Q: What does r2SCAN+U give for VLa$_3$O$_6$ (space group Cmc2$_1$, #36)?
A: The c-axis hole effective mass is 12 m_0, the hole eff. mass (b direction) is 16 m_0 and the effective hole mass parallel to a is 17 m_0.

Task: estimate the r²SCAN result for Nb$_5$Si$_3$ (space group I4/mcm, #140).
Answer: bulk modulus K 205 GPa

Task: estimate the r2SCAN+U result for RhNiAg$_2$F$_8$ (space group P2/m, #10).
Answer: mean atomic volume 13.8 A^3/atom

Q: What does r²SCAN give for Ac$_2$SrK$_3$O$_6$ (space group C2/m, #12)?
A: The enthalpy of formation is -2.49 eV atom⁻¹.

Q: What does r²SCAN give for Nb5WMo4 (space group P4/mmm)?
A: The calculated E$_g$^SOC is 0.00 eV.

Task: estimate the r²SCAN result for Tl$_2$B$_4$O$_7$ (space group P$\bar{1}$, #2).
Answer: hole effective mass m$_h$* at 20° from [100] 2.0 m_0, hole effective mass at 16° from the c* axis 2.5 m_0 and hole effective mass at 12° from the b axis 8.5 m_0

Task: estimate the r²SCAN result for WBi$_2$YO$_8$ (space group Cmmm, #65).
Answer: interband contribution to ε$_2$ at 3 eV 2.6 and interband contribution to ε$_2$ at 5 eV 9.2

Task: estimate the r²SCAN result for Ca2Ag4Ga3Al (space group P-4m2).
Answer: ρλ product along the least favorable axis 13.7 ×10⁻¹⁶ Ω m²

Task: estimate the r²SCAN result for Sc4RuIr2 (space group R-3m).
Answer: nearest-neighbour Sc–Ir distance 2.74 Å and nearest-neighbour Sc–Ru distance 2.76 Å

Task: estimate the r2SCAN+U result for natrochalcite-type Cu$_2$RbH$_3$Se$_2$O$_{10}$.
Answer: mean atomic volume 11.9 A^3/atom

Task: estimate the r2SCAN+rVV10 result for BaSn$_2$O$_4$H$_2$ (space group P2$_1$/m, #11).
Answer: in-plane electron effective mass 0.73 m_0, n-type DOS effective mass 1.3 m_0, conduction band effective density of states N$_c$ at 300 K 3.8e+19 cm⁻³, energy separation between the two lowest conduction bands 0.00 eV, effective mass (holes) 1.9 m_0 and m$_h$* (∥ layers) 1.4 m_0

Task: estimate the r²SCAN result for Tc$_8$N (space group P$\bar{3}$m1, #164).
Answer: interband contribution to ε$_2$ at 3 eV 39 and interband contribution to ε$_2$ at 5 eV 12

Task: estimate the r2SCAN+U result for CoNi$_4$Li$_5$O$_{10}$ (space group C2/m, #12).
Answer: site-resolved magnetic moment (Co) -0.07 μ_B

Q: What does r2SCAN with spin–orbit coupling give for C$_{34}$H$_{32}$N$_2$O$_4$ (space group P$\bar{1}$, #2)?
A: The VB spin splitting is 0.00 meV, the valence-band linear Rashba/Dresselhaus spin-splitting coefficient is 0.00 eV Å, the spin splitting Δ$_{CB}$ is 0.00 meV and the conduction-band spin-splitting coefficient α is 0.00 eV Å.

Q: What does r2SCAN+U give for RaSrMnWO6 (space group F-43m)?
A: The magnitude of the spin contribution to the manganese magnetic moment in the presence of SOC is 4.23 μ_B.

Q: What does r2SCAN+U+rVV10 shifted to the HSE06 gap give for VRbBrCl$_4$ (space group C2/m, #12)?
A: The refractive index in the long-wavelength limit is 1.79, the electronic dielectric constant is 3.22, the refractive index at 589 nm is 1.90, the long-wavelength birefringence is 0.099, the birefringence value (Δn) at λ = 589 nm is 0.165 and the direct absorption onset at α = 1 μm⁻¹ is 2.43 eV.

Task: estimate the r2SCAN+U result for Cr3YRa2O8 (space group P4/mmm).
Answer: magnitude of the spin contribution to the chromium magnetic moment in the presence of SOC 2.34 μ_B and total m$_s$ (with SOC) 3.35 μB per formula unit

Q: What does r²SCAN give for Sc5SbAs4 (space group I4/m)?
A: The V$_{zz}$(Sb) is -3.88 ×10²¹ V/m², the (V$_{xx}$ − V$_{yy}$)/V$_{zz}$ at the Sb site is 0.00, the magnitude of the Sb quadrupole coupling constant is 51.0 MHz, the highest ν$_{NQR}$(Sb) is 15.3 MHz, the V$_{zz}$(As) is -1.69 ×10²¹ V/m² and the (V$_{xx}$ − V$_{yy}$)/V$_{zz}$ at the As site is 0.32.

Q: What does r2SCAN+rVV10 give for NaCmI$_4$ (space group P$\bar{1}$, #2)?
A: The calculated E$_g$^SOC is 1.97 eV.

Q: What does r²SCAN give for BaBe2H6 (space group C2/c)?
A: The hole effective mass at 22° from the c* axis is 0.85 m_0, the hole eff. mass (b direction) is 2.5 m_0 and the hole effective mass along [10$\bar{1}$] is 2.9 m_0.

Q: What does r²SCAN give for RbCoPaS3 (space group Cmcm)?
A: The DOS(E$_F$) (with SOC) is 0.24 per eV per atom.

Task: estimate the r²SCAN result for Ga$_3$Pt$_5$Sr (space group Cmcm, #63).
Answer: interband contribution to ε$_2$ at 0.5 eV 74, interband contribution to ε$_2$ at 0.75 eV 58, interband contribution to ε$_2$ at 1 eV 46, interband contribution to ε$_2$ at 1.25 eV 27, interband contribution to ε$_2$ at 1.5 eV 20 and interband contribution to ε$_2$ at 2 eV 18

Task: estimate the r2SCAN+rVV10 result for NpTm$_3$K$_3$S$_8$ (space group R$\bar{3}$m, #166).
Answer: nearest-neighbour Np–S distance 2.70 Å, nearest-neighbour Tm–S distance 2.70 Å and nearest-neighbour K–S distance 3.17 Å

Task: estimate the r²SCAN result for BaLaZnRuO6 (space group P1).
Answer: rate of change of the band gap with pressure -9.5 meV/GPa, calculated band gap volume deformation potential 1.42 eV, calculated hydrostatic deformation potential of the lowest direct gap (dE/d ln V) 1.01 eV, fractional change in magnetic moment per fractional change in volume 0.14 and bulk modulus (K) 150 GPa